Computed values

HISS predicts that the titanium carbide Ti4C [Pm-3m] has a density of states within about 0.4 eV of the Fermi level of 1.028 states/eV per atom and a highest zone-centre vibration of the computed cell of 631.8 cm⁻¹. r2SCAN meta-GGA predicts that the Ir-Ru compound Ir4Ru [I4/m] has a density of states within about 0.4 eV of the Fermi level of 0.879 states/eV per atom and a highest zone-centre vibration of the computed cell of 217.9 cm⁻¹.